Simulation summary

Task: estimate the PBEsol result for Mn2Al3Si2 (010) in Cm, monoclinic (6.0 Å film).
Answer: average nearest-neighbor distance ⟨d_NN⟩ 2.429 angstrom, film thickness measured between the outermost atomic centers 5.204 angstrom and shortest interatomic distance 2.367 angstrom

Task: estimate the r2SCAN result for Fe5Ir (101) in P4/mmm, tetragonal (10.7 Å film).
Answer: average nearest-neighbor distance ⟨d_NN⟩ 2.478 angstrom, film thickness measured between the outermost atomic centers 9.944 angstrom and shortest interatomic distance 2.391 angstrom

Q: What does PBEsol give for the (110) surface of Hf2FeCu in P4/mmm (6.6 Å film)?
A: The average nearest-neighbor distance ⟨d_NN⟩ is 2.617 angstrom, the film thickness measured between the outermost atomic centers is 4.455 angstrom and the shortest interatomic distance is 2.505 angstrom.

Q: What does HSE06 give for CdHgZn3Te5 (11-20) in R3m, rhombohedral (4.4 Å film)?
A: The average nearest-neighbor distance ⟨d_NN⟩ is 2.635 angstrom, the film thickness measured between the outermost atomic centers is 2.992 angstrom and the shortest interatomic distance is 2.578 angstrom.

Q: What does r2SCAN give for the (10-11) surface of Ni4Zn in R-3m (4.3 Å film)?
A: The average nearest-neighbor distance ⟨d_NN⟩ is 2.365 angstrom and the film thickness measured between the outermost atomic centers is 3.862 angstrom.

Task: estimate the PBEsol result for a thin (100)-oriented layer of Zr2Sn (about 8 Å thick, with Ge for the outermost Sn).
Answer: average nearest-neighbor distance ⟨d_NN⟩ 2.773 angstrom, separation of the outermost nuclei along the surface normal 6.173 angstrom and substituent–host NN distance in the slab 2.721 angstrom

Task: estimate the r2SCAN result for Hf2Au8Zn (001) in Immm, orthorhombic (12.7 Å film).
Answer: average nearest-neighbor distance ⟨d_NN⟩ 2.702 angstrom, film thickness measured between the outermost atomic centers 10.84 angstrom and shortest interatomic distance 2.616 angstrom

Task: estimate the HSE06 result for the (11-20) surface of MgZrO3 in R-3 (8.0 Å film).
Answer: average nearest-neighbor distance ⟨d_NN⟩ 2.002 angstrom, film thickness measured between the outermost atomic centers 7.176 angstrom and shortest interatomic distance 1.871 angstrom

Q: What does HSE06 give for Ba2SeTe (11-20) in R-3m, rhombohedral (19.0 Å film)?
A: The average nearest-neighbor distance ⟨d_NN⟩ is 3.297 angstrom, the film thickness measured between the outermost atomic centers is 17.13 angstrom and the shortest interatomic distance is 3.179 angstrom.

Task: estimate the PBEsol result for CsUAuSe3 (110) in Cmcm, orthorhombic (4.0 Å film).
Answer: average nearest-neighbor distance ⟨d_NN⟩ 2.665 angstrom, film thickness measured between the outermost atomic centers 2.603 angstrom and shortest interatomic distance 2.452 angstrom

Q: What does PBEsol give for Li6S2Se (101) in I4/mmm, tetragonal (11.9 Å film)?
A: The average nearest-neighbor distance ⟨d_NN⟩ is 2.447 angstrom, the film thickness measured between the outermost atomic centers is 11.21 angstrom and the shortest interatomic distance is 2.392 angstrom.

Task: estimate the r2SCAN result for Y3Pt (100) in Pnma, orthorhombic (7.0 Å film).
Answer: average nearest-neighbor distance ⟨d_NN⟩ 2.803 angstrom, film thickness measured between the outermost atomic centers 5.758 angstrom and shortest interatomic distance 2.734 angstrom

Q: What does HSE06 give for SrTe (11-20) in P63/mmc, hexagonal (11.5 Å film)?
A: The average nearest-neighbor distance ⟨d_NN⟩ is 3.263 angstrom, the film thickness measured between the outermost atomic centers is 9.343 angstrom and the shortest interatomic distance is 3.206 angstrom.

Q: What does HSE06 give for Na2ThP2 (11-20) in P-3m1, trigonal (10.9 Å film)?
A: The average nearest-neighbor distance ⟨d_NN⟩ is 2.810 angstrom, the film thickness measured between the outermost atomic centers is 9.162 angstrom and the shortest interatomic distance is 2.743 angstrom.

Task: estimate the PBEsol result for EuCuGa3 (100) in I4mm, tetragonal (6.3 Å film) (remark: not the ground state).
Answer: average nearest-neighbor distance ⟨d_NN⟩ 2.568 angstrom, film thickness measured between the outermost atomic centers 4.423 angstrom and shortest interatomic distance 2.358 angstrom

Q: What does r2SCAN give for YSc2CuAl3Ge2 (010) in Amm2, orthorhombic (11.8 Å film)?
A: The average nearest-neighbor distance ⟨d_NN⟩ is 2.641 angstrom, the film thickness measured between the outermost atomic centers is 10.45 angstrom and the shortest interatomic distance is 2.531 angstrom.